Simulation summary

[HSE06] CdCl2 [R-3m], sheet, 1 layer: electron affinity (EA) = 3.7 eV
[PBEsol] hcp silver, Mg substitutional (MgAg), site fraction 1/36 (remark: doubtful): density of states N(E) averaged over approximately EF ± 0.4 eV = 0.266 states/eV per atom